{"compound": "NaBi2FeO6", "space_group": "#146", "method": "r²SCAN+U", "density [g/cm³]": 7.30}
{"compound": "Sr4Al6WO16", "space_group": "#217", "method": "HSE06", "calculated least direct gap [eV]": 5.22, "calculated band gap with spin-orbit coupling [eV]": 5.22}
{"compound": "Ti8C2N", "space_group": "#12", "method": "r2SCAN", "formation energy [eV/atom]": -0.72}
{"compound": "cubic Laves phase LuIr2", "method": "r2SCAN", "root-mean-square Fermi velocity [10⁵ m/s]": 2.90, "plasma frequency along a [eV]": 2.71, "plasma frequency along b [eV]": 2.71, "plasma frequency along c [eV]": 2.71}